Simulation summary

Formula, Space group, Case, Theory, Remark, Result
cubic NTi, No. 225, "pulled along [100] under a steady isostatic pressure of 8 GPa, otherwise free to deform, stress and strain zeroed after pressurization", r²SCAN, past the first instability in r2SCAN, stiffness of the softest long-wavelength acoustic mode at a tensile strain of 10% 99.9 GPa; stiffness of the softest long-wavelength acoustic mode at a tensile strain of 12.5% 53.2 GPa
cubic Rh, No. 225, "compressed along the [100] axis, cell otherwise free to relax", r²SCAN, past the first instability in r2SCAN, smallest eigenvalue ρv² of the acoustic tensor under 12% compressive strain -3.8 GPa
cubic InP, No. 216, (100) equi-biaxial tensile straining with free Poisson relaxation perpendicular to the plane, r²SCAN, -, effective elastic constant of the slowest sound wave at a biaxial strain of 20% 5.3 GPa
orthorhombic Si2Ti, No. 70, "C54-type cell with c > a > b, one-dimensional strain along the normal to (001), lateral dimensions kept constant", r²SCAN, -, stiffness of the softest long-wavelength acoustic mode at a tensile strain of 6% 49.6 GPa; stiffness of the softest long-wavelength acoustic mode at a tensile strain of 9% 13.7 GPa